First-principles data

Within r2SCAN+D3(BJ), niobium tungsten molybdenum sulfide (NbWMoS6) in P3m1 (-3% uniaxial strain parallel to [11-20]) is found to have an average strain perpendicular to the loading direction of 0.644 %. SrAg3Al2 intermetallic in P6/mmm (+3% uniaxial strain parallel to [0001]) was studied in DFT-r2SCAN, where its average strain perpendicular to the loading direction equals -0.936 %. corundum-type In2S3 (+0.75% uniaxial strain parallel to [0001]) was studied in DFT-HSE06, where its average strain perpendicular to the loading direction equals -0.194 %. Within DFT-HSE06, platinum mercury fluoride (PtHgF6) in R-3 (+1.6% uniaxial strain parallel to [0001]) is found to have an average strain perpendicular to the loading direction of -0.896 %.